First-principles data

Si vacancy decorated with 2 H atoms near the interface of Si₄O₅N₂ on Si(001), 3.4 Å on the silicon side of interface no. 1 by DFT (r2SCAN) (remark: one site in one model; shallow levels aren't counted) => stable charge with the Fermi level at the VBM of Si 0.00 e, stable charge with the Fermi level at the CBM of Si -1 e
a shorted capacitor of polar (Pca21) Hf0.5Zr0.5O2 (001) between W(110) electrodes, 8 cation planes thick, ordered alloy, bcc W strained to fit the film, single domain, polarization counted from cubic fluorite, with Ga in place of all the outermost cations and 1/2 O removed for each outermost cation at its top interface, polarized away from the top interface, planes counted from the interface that the polarization points away from by r²SCAN+rVV10 (remark: not checked against measurements; an interface reacted) => mean cation Bader charge in cation plane 7 2.67 e, mean cation Bader charge in cation plane 8 2.33 e
cubic La₂O₃ (space group Ia3̄), palladium-for-lanthanum substitution, at the 8a Wyckoff position, CN = 6 (O), d_avg = 2.45 Å, growth conditions most favourable for incorporation, Δμ(Pd) = -0.51 eV, Δμ(La) = -7.53 eV, zero = pure element by r²SCAN with HSE06 band edges (remark: not checked against measurements) => formation energy with Fermi level in mid gap 2.35 eV
Ga substituting for Si near the SiO₂/Al₀.₂₅Ga₀.₇₅N interfaces on both polar faces, depth 5.8 Å in a-SiO₂ from interface 2 with the N face (0001̄) of Al₀.₂₅Ga₀.₇₅N, site with 4 O neighbours by hybrid DFT (HSE06) (remark: one site in one model; a metastable level; this method missed its lab check) => vertical level above valence band of Al0.25Ga0.75N (charge 0 to -1) 2.35 eV, relaxation energy after the vertical transition (charge 0 to -1) 1.64 eV, mass-weighted displacement ΔQ between the charge states (0/-1) 3.2 amu^½ Å
amorphous phase of In-Ga-Zn-O with 1:4:1 cation stoichiometry, O atom (of a hydroxyl; neighbours Ga at 1.91 Å (which has 4 O), Ga at 1.93 Å (5 O); H at 0.983 Å; 0.98 Å from the defect) at interstitial H (charge +1; as a hydroxyl; nearest metals Ga at 2.4 Å, Ga at 2.4 Å, Ga at 2.8 Å, Zn at 2.9 Å and Ga at 3.0 Å), spectrum broadened by 1 eV, photon energies calibrated using the experimental ZnO peak by LAK with a full core hole on r²SCAN geometries (remark: not checked against measurements; a learned potential made the glass) => peak cross-section of the O K-edge absorption (the only peak) 1.60 Mb
2×1-reconstructed (100) face of silicon with one hydrogen atom chemisorbed on every dimer atom, band of the symmetric Si-O stretch of O bonded to C and Si (mixed with the skeletal bend at CH bonded to two C; the lower in wavenumber of 2 such; one mode per cell) at the reacting site after the step Si-H* + SiPh(OMe)3 → Si-SiPh(OMe)2* + MeOH, computational cell 1.2 nm² in area by rev-vdW-DF2 (remark: the product may have lower forms) => harmonic wavenumber 666 cm-1
near-interface Ta_Hf in an a-HfO₂/a-SiO₂ stack, layer: amorphous HfO₂, distance from interface 2: 0.1 Å, bonded atoms: 7 O by HISS (remark: one site in one model; a metastable level in HSE06; the glass itself may hold the carrier; includes a wider rearrangement of the stack; not converged with the cell's size; the same calculation in HSE06 missed its lab check) => transition level above valence band of amorphous HfO2 (-1/-2) 5.37 eV
short-circuited Mo(110)/Hf₀.₅Zr₀.₅O₂(001)/Mo(110) capacitor with a polar Pca2_1 film, 8 cation planes thick, ordered alloy, bcc Mo strained to fit the film, abrupt single-domain model, polarization counted from cubic fluorite, with 1/6 O removed for each outermost cation at its top interface, polarized away from the top interface by PBEsol on r²SCAN+rVV10 geometries (remark: not checked against measurements) => out-of-plane electric field in the film (negative if it opposes the polarization) -0.6 MV/cm
wurtzite AlN, pair made of a zirconium-for-aluminum substitution and an yttrium-for-aluminum substitution, charge 0, spin 1/2, about Cs symmetry, nucleus: Al with 4 N at 1.87 to 1.93 Å, 3.0 Å from the atom with the most spin by r²SCAN on HSE06 geometries => quadrupole coupling eQVzz/h of ²⁷Al -3.73 MHz, net spin on the atom (in its Voronoi cell) 0.016 electrons
4H-SiC (space group P6₃mc), pair made of a scandium-for-silicon substitution and a nitrogen-for-carbon substitution, 4H polytype, charge 0, on the C site with 4 Si at 1.88 to 1.90 Å and the Si site with 4 C at 1.88 to 1.89 Å, atom: C with 3 Si at 1.83 Å and 1 Sc at 2.10 Å, 2.1 Å from the defect by DFT (r2SCAN) => Bader charge of C (ground state) -2.63 e, change in the Bader charge of C (from the perfect crystal) 0.10 e
Al,Mo-codoped polar orthorhombic Hf₀.₅Zr₀.₅O₂ (Pca2₁) with 12.5% Al and 6.25% Mo on the cation sites, 0 GPa, one Hf₁₃Zr₁₃Al₄Mo₂O₆₄ quasirandom supercell, spatially uniform +P to −P switching, cross-plane oxygen motion through Pbcm by DFT (LDA) (remark: the same calculation in r2SCAN+rVV10 missed its lab check; real films switch at far lower fields) => intrinsic coercive field from the path's steepest slope (forward) 16.0 MV/cm, intrinsic coercive field from the path's steepest slope (backward) 15.6 MV/cm
180° domain wall on (100) in polar orthorhombic (Pca21) HfO₂, ε_biax = -1% in the plane ⊥ polar axis, tetragonal pattern kept, polar layers shifted by ½ cell by r²SCAN+rVV10 (remark: not checked against measurements; the functionals may have ended in unlike forms of the wall) => wall energy 543.8 mJ/m²